First-principles data

Q: What does r2SCAN+rVV10 give for a gain peak (mostly the scissor of CH2 bonded to C and O) in the infrared difference spectrum (after less before, reacting groups only, field normal to the surface, 20 cm-1 line width) of the step O-HfCl3* + glycol → O-HfCl2(OCH2CH2OH)* + HCl (earlier: HfCl4 binds at O-H and loses Cl as HCl) on alpha-cristobalite SiO2 (101) surface carrying 4.9 × 10¹⁴ single silanols/cm² (computational cell 1.6 nm² in area) (remark: such values missed their lab check in r2SCAN+rVV10; the product may have lower forms)?
A: The ω_harm is 1487 cm^-1.

Task: estimate the PBEsol at r2SCAN's lattice result for N at an interstitial site in cubic GaAs (charge 0, C2v symmetry, local vibrational mode: the highest of 3, mainly a stretch of As-N).
Answer: harmonic wavenumber for a supercell of 64 lattice sites with single-k-point sampling 746 cm^-1

Q: What does r2SCAN give for B at the Ga position complexed with a Ga vacancy defect in alpha-GaN (charge -1, C1 symmetry, local vibrational mode: the 4th highest of 6 found about its light atoms, in a phonon gap) (remark: its lab check passed, but had no case like this)?
A: The harmonic vibrational wavenumber is 455 cm^-1 and the mode wavenumber in the harmonic approximation (defect B as B-10 rather than B-11) is 460 cm^-1.

Task: estimate the PBEsol result for the band of the antisymmetric N-C stretch of CH3 bonded to N (one mode per cell) at the reacting site after the step N-H* + SiMe2(NMe2)2 → N-SiMe2(NMe2)* + HNMe2 on β-Si3N4(0001) surface terminated with 6.0 NH2 and 6.0 NH per nm² (computational cell 1.5 nm² in area) (remark: such values missed their lab check in r2SCAN+rVV10; the product may have lower forms).
Answer: ω_harm 1190 cm^-1